Simulation summary

Task: estimate the PBEsol+SOC result for NaAlS2 (space group #122) (in the AgAlS2 lattice).
Answer: calculated E_g^dir 3.951 eV

Q: What does AM05 give for β-SrCN2 (+5.4% shear, axes [11-20] and [0001])?
A: The calculated E_g^dir is 4.344 eV.